Calculated properties

crystal, space group, case, method, remark, result
RuNi₂AgAl₄ intermetallic, "P4/mmm, tetragonal", -, LDA, -, density of states within about 0.2 eV of the Fermi level 0.477 states/eV per atom
ScAg₅ intermetallic, "P-62m, hexagonal", -, r²SCAN, -, "density of states within about 0.2 eV of the Fermi level 0.511 states/eV per atom; Drude plasma energy (mean over directions) 5.113 eV; Drude plasma energy (in the basal plane) 4.641 eV; Drude plasma energy (along c) 5.946 eV; resistivity times mean free path, ρλ (mean over directions) 13.13 10⁻¹⁶ Ω m²; resistivity times mean free path, ρλ (in the basal plane) 15.15 10⁻¹⁶ Ω m²"
barium iridium fluoride (BaIrF₆), "R-3m, rhombohedral", "+1.5% equibiaxial strain in (11-20), other strain components zero", AM05+SOC, "doubtful: the run may have ended in a false, metastable or unconverged electronic or spin state", density of states within about 0.2 eV of the Fermi level 0.703 states/eV per atom; largest spin moment on one atom 0.006 μB
kotulskite (PdTe), -, "+2.4% [1-100] uniaxial strain, lateral dimensions fixed", PBEsol, -, "density of states within about 0.2 eV of the Fermi level 0.520 states/eV per atom; energy relative to the unstrained cell 5.480 meV/atom; uniaxial stress, positive in tension 3.412 GPa"
Hf₃Ag intermetallic, "P4/mmm, tetragonal", -, HSE12s, -, density of states within about 0.2 eV of the Fermi level 0.608 states/eV per atom; shear modulus (Hill average) 56.83 GPa; Young's modulus (Hill average) 144.8 GPa; elastic constant C11 194.4 GPa; elastic constant C12 50.02 GPa; elastic constant C13 79.35 GPa
LaMoNAs, "P4/nmm, tetragonal", -, r²SCAN, -, density of states within about 0.2 eV of the Fermi level 0.585 states/eV per atom
SrPd2SiSb, I4mm, -, HSE12, -, density of states within about 0.2 eV of the Fermi level 0.330 states/eV per atom; shear modulus (Hill average) 35.93 GPa; Young's modulus (Hill average) 94.98 GPa; elastic constant C11 152.1 GPa; elastic constant C12 38.68 GPa; elastic constant C13 70.52 GPa
hafnium gold carbide (Hf₂AuC), "R3m, rhombohedral", constrained to the Nb₂AuC lattice, r2SCAN+SOC, -, density of states within about 0.2 eV of the Fermi level 0.794 states/eV per atom; mean Fermi velocity 3.048 10⁵ m/s
TaAu intermetallic, "Cmme, orthorhombic", P = 10 GPa, LDA, -, density of states within about 0.2 eV of the Fermi level 0.660 states/eV per atom; mean Fermi velocity 5.055 10⁵ m/s
CoB, P-6m2, on the lattice of RuB, r²SCAN, -, density of states within about 0.2 eV of the Fermi level 0.491 states/eV per atom; mean Fermi velocity 4.618 10⁵ m/s; spin polarisation near the Fermi level -18.87 %; largest spin moment on one atom 1.198 μB
lead germanide (PbGe₂), "P-3m1, trigonal", -, HSE06, -, density of states within about 0.2 eV of the Fermi level 0.095 states/eV per atom
calcium copper nickel phosphide (CaCuNiP₂), "I-4m2, tetragonal", -, PBEsol, -, density of states within about 0.2 eV of the Fermi level 0.257 states/eV per atom; shear modulus (Hill average) 74.70 GPa; Young's modulus (Hill average) 185.8 GPa; elastic constant C11 224.2 GPa; elastic constant C12 48.16 GPa; elastic constant C13 80.45 GPa
barium zinc tin silicide (BaZnSnSi₂), "I-4m2, tetragonal", constrained to the BaZnAlSi₂ lattice, r²SCAN, -, "density of states within about 0.2 eV of the Fermi level 0.466 states/eV per atom; Drude plasma energy (mean over directions) 5.018 eV; Drude plasma energy (in the basal plane) 4.778 eV; Drude plasma energy (along c) 5.467 eV; resistivity times mean free path, ρλ (mean over directions) 13.48 10⁻¹⁶ Ω m²; resistivity times mean free path, ρλ (in the basal plane) 16.52 10⁻¹⁶ Ω m²"
Mo₂ZrS₃Te₃, "P3m1, trigonal", -, v2-sregTM, -, density of states within about 0.2 eV of the Fermi level 0.458 states/eV per atom
ordered ScTe₀.₅Se₀.₅, "R3m, rhombohedral", -, r2SCAN-L, -, density of states within about 0.2 eV of the Fermi level 0.304 states/eV per atom; mean Fermi velocity 2.367 10⁵ m/s; energy relative to the P63/mmc structure 40.10 meV/atom
Au₃In intermetallic, "P4/mmm, tetragonal", -, PBEsol, -, "density of states within about 0.2 eV of the Fermi level 0.367 states/eV per atom; mean Fermi velocity 9.946 10⁵ m/s; Drude plasma energy (mean over directions) 8.033 eV; Drude plasma energy (in the basal plane) 8.214 eV; Drude plasma energy (along c) 7.659 eV; resistivity times mean free path, ρλ (mean over directions) 8.829 10⁻¹⁶ Ω m²"